Crystal  System  Theory  Remark  Electron-impact ionization rate coefficient (Maxwellian electrons, kT = 2 eV) [m³/s]  Electron-impact ionization rate coefficient (Maxwellian electrons, kT = 3 eV) [m³/s]  Electron-impact ionization rate coefficient (Maxwellian electrons, kT = 5 eV) [m³/s]  Electron-impact ionization rate coefficient (Maxwellian electrons, kT = 10 eV) [m³/s]
gaseous In(OH)3  name: trihydroxoindium  binary-encounter-Bethe (BEB) theory on G0W0 levels//ωB97X-D3(BJ)  not checked against measurements  1.4e-16  1.4e-15  1e-14  6e-14
gaseous VCpF  name: (cyclopentadienyl)fluorovanadium  binary-encounter-Bethe (BEB) theory on G0W0 levels//ωB97X-D3(BJ)  not checked against measurements  6.3e-16  4.2e-15  2.4e-14  1.2e-13
gaseous NbCl5(C2H4)  name: pentachloro(ethylene)niobium  binary-encounter-Bethe (BEB) theory on G0W0 levels//ωB97X-D3(BJ)  not checked against measurements  5.3e-16  5.1e-15  3.6e-14  1.9e-13
gaseous ZnH(OEt)  name: ethoxohydridozinc  binary-encounter-Bethe (BEB) theory on G0W0 levels//ωB97X-D3(BJ)  not checked against measurements  2.2e-16  1.9e-15  1.3e-14  6.9e-14
gaseous SbHCl2  name: dichlorohydridoantimony  binary-encounter-Bethe (BEB) theory on G0W0 levels//ωB97X-D3(BJ)  not checked against measurements  3e-16  2.7e-15  1.8e-14  9.1e-14
gaseous Ir(MeCp)(CO)  name: carbonyl(methylcyclopentadienyl)iridium  binary-encounter-Bethe (BEB) theory on G0W0 levels//ωB97X-D3(BJ)  not checked against measurements; a ground state's spin is unsure  1.6e-15  8.9e-15  4.4e-14  2e-13
gaseous Sn(SiCl3)Cl3  name: trichloro(trichlorosilyl)tin  binary-encounter-Bethe (BEB) theory on G0W0 levels//ωB97X-D3(BJ)  not checked against measurements  4e-16  4.2e-15  3.2e-14  1.8e-13
gaseous TiCl3(dmae)  name: trichloro(2-dimethylaminoethoxo)titanium  binary-encounter-Bethe (BEB) theory on G0W0 levels//ωB97X-D3(BJ)  not checked against measurements  5.7e-16  5.2e-15  3.7e-14  2e-13